Calculated properties

[PBEsol] Ag3Zr2 (110) (I4/mmm), 9.5 Å film: density of states N(E) averaged over approximately E_F ± 0.2 eV = 0.769 states/eV per atom
[MACE-MPA-0+D3(BJ) (machine-learned potential)] ScSiSe3 (R-3): VRH shear modulus G = 23.90 GPa, E_VRH = 58.33 GPa, second-order elastic constant C11 = 104.8 GPa, second-order elastic constant C12 = 26.39 GPa, second-order elastic constant C13 = 13.13 GPa, second-order elastic constant C33 = 38.57 GPa